Task: estimate the r2SCAN + spin-orbit coupling result for ScInO3 [No. 62].
Answer: valence-band spin-splitting energy 0.00 meV, α (VB spin splitting) 0.00 eV Å, conduction-band spin splitting 0.00 meV and spin-splitting strength α in the conduction band 0.00 eV Å